Simulation summary

Within PBEsol, DyCu₂In [No. 225] is found to have a density of states within about 0.4 eV of the Fermi energy of 1.746 states/eV per atom, an electron spin polarization in an energy window around EF of -77.77 % and a largest local spin magnetic moment μ_spin of 4.783 μB.

Within r2SCAN+SOC, Mo substituting for Ru in SrRuIrSi2 [I-4m2] (1 in 5) is found to have a density of states within about 0.4 eV of the Fermi energy of 0.415 states/eV per atom.